trigonal Ga$_{2}$Ge$_{2}$Se$_{2}$S$_{3}$ (P3m1, trigonal) by PET-OMat-S (machine-learned potential) (remark: doubtful: it includes the strain energy of another functional's geometry) -> ΔE$_{f}$ -0.34 eV per atom
lonsdaleite germanium, -0.75% axial strain in the [11-20] direction by Tersoff (force field) -> E$_{strained}$ − E$_{unstrained}$ 0.587 meV per atom, σ$_{uniaxial}$ (tensile > 0) -1.093 GPa